Simulation summary

The (110) surface of CsHgGaTe3 in C2/c was studied in r2SCAN, where its surface formation energy equals 0.20 J/m2.
Within r2SCAN, the (10-10) surface of Cs3Ag in P-6m2 is found to have a surface formation energy of 0.11 J/m2.
Within r2SCAN, a (210)-oriented surface of lithium cobalt silicide LiCo2Si in Fm-3m, no. 225 (no spin) is found to have a surface formation energy of 2.44 J/m2.
Within r2SCAN+rVV10, a (0001)-oriented surface of thallium lanthanum sulfide TlLaS2 in R-3m, no. 166 is found to have a surface formation energy of 0.30 J/m2.
The (0001) surface of Mg2AlB4O in R-3m was studied in r2SCAN, where its surface formation energy equals 2.02 J/m2.
Within r2SCAN+rVV10, a (100)-oriented surface of zirconium tantalum sulfide ZrTa3S8 in Pmma, no. 51 is found to have a surface formation energy of 0.18 J/m2.
Within r2SCAN, La4Al4Ge6Si12O13 (001) in Immm, no. 71 is found to have a surface formation energy of 2.42 J/m2.
Cs2Ge2Te5 (111) in C2/c, no. 15 was studied in r2SCAN+rVV10, where its surface formation energy equals 0.21 J/m2.
Within r2SCAN+rVV10, PoSe3 (132) in Cmcm, no. 63 is found to have a surface formation energy of 0.30 J/m2.
A (11-1)-oriented surface of thallium nickel oxide Tl2Ni2O7 in C2, no. 5 (no spin) was studied in r2SCAN+U (remark: may be polar), where its surface formation energy equals 0.90 J/m2.
Within r2SCAN, the (40-1) surface of Sc2S3 in C2/m is found to have a surface formation energy of 0.50 J/m2.
Within r2SCAN+rVV10, ordered Sn2SiTe0.25Se1.25S2.5 (11-1) in P1, no. 1 is found to have a surface formation energy of 0.32 J/m2.
Within r2SCAN+rVV10, (NO)F·4HF (12-1) in Cc, no. 9 is found to have a surface formation energy of 0.20 J/m2.
Within r2SCAN, a (100)-oriented surface of yttrium scandium aluminum oxide Y2ScAlO in P4/mmm, no. 123 is found to have a surface formation energy of 1.07 J/m2.
A (10-3)-oriented surface of In-Bi compound In4Bi3 in P2_1/m, no. 11 was studied in r2SCAN+rVV10, where its surface formation energy equals 0.54 J/m2.
A (10-11)-oriented surface of cobalt nickel phosphide CoNi3P8 in R-3, no. 148 (no spin) was studied in r2SCAN, where its surface formation energy equals 1.22 J/m2.
Within r2SCAN, a (111)-oriented surface of calcium titanium oxide CaTi2O5 in Pmmn, no. 59 is found to have a surface formation energy of 0.96 J/m2.
Within r2SCAN, the (10-10) surface of AgCu2Sc3TeSe5 in P31m is found to have a surface formation energy of 0.40 J/m2.
A (101)-oriented surface of silver copper scandium selenide AgCu2Sc3Se6 in P2/m, no. 10 was studied in r2SCAN, where its surface formation energy equals 0.47 J/m2.
A (001)-oriented surface of Mg-Pd-Sn compound Mg3Pd6Sn in P4/mmm, no. 123 was studied in PBEsol, where its surface formation energy equals 1.55 J/m2.
The (20-1) surface of Mn3Ni2Zn in C2/m was studied in r2SCAN, where its surface formation energy equals 1.89 J/m2.
Within r2SCAN+rVV10, Be2GeS4 (100) in I-42m, no. 121 is found to have a surface formation energy of 0.65 J/m2.
Within r2SCAN, a (10-2)-oriented surface of molybdenum rhenium silicide MoReSi2 in P2_1, no. 4 is found to have a surface formation energy of 2.47 J/m2.
Within r2SCAN, BaYAlTiO6 (110) in Cm, no. 8 is found to have a surface formation energy of 1.28 J/m2.